Computed values

r2SCAN+SOC gives AuCu4 (space group I4/mmm) a DOS near EF (about ±0.2 eV) of 0.300 states/eV per atom.